Simulation summary

r2SCAN meta-GGA run on InGaZnO4 with an amorphous structure, O atom (bonded to 2 In and 1 Ga; 3.77 Å from the defect) at an O vacancy holding one H (charge -1; as H on metal; the missing O was bonded to 2 Ga and 1 Zn; nearest metals Zn at 1.6 Å, Ga at 1.8 Å, Ga at 1.9 Å, Zn at 3.2 Å and In at 3.3 Å) (remark: not checked against measurements; a learned potential made the glass; it may ionize in a larger cell; metals trap two of the electrons, and in HSE06 such forms are almost never as stable as charge +1; without the cell's charged background, about 0.2 eV higher per unit of positive charge; with the core hole its sign may differ) finished: initial-state contribution to the O 1s binding energy shift from the average over O atoms in the defect-free film = 0.29 eV, initial-state chemical shift of the O 1s XPS binding energy from the same atom's defect-free value = 0.04 eV
transition-state theory on r2SCAN+rVV10 run on amorphous SiO2 with 4.1 OH per nm², reaction O-H* + SiH3(NMe2) → O-SiH3* + HNMe2 (first ligand exchange), 1.45 nm² cell (remark: this method missed its lab check on barriers; a lower path may exist; one patch of a glass that a learned potential made; the products lie above the transition state) finished: log rate (base 10, s⁻¹ per free site) with the gas at 1 Torr as the initial state, at 400 °C = 4.2, base-10 logarithm of the rate constant (s⁻¹) at 100 °C, with the adsorbed state as the initial state = 10.5, base-10 logarithm of the rate constant (s⁻¹) at 200 °C, with the adsorbed state as the initial state = 10.7, base-10 logarithm of the rate constant (s⁻¹) at 300 °C, with the adsorbed state as the initial state = 10.9, base-10 logarithm of the rate constant (s⁻¹) at 400 °C, with the adsorbed state as the initial state = 11.0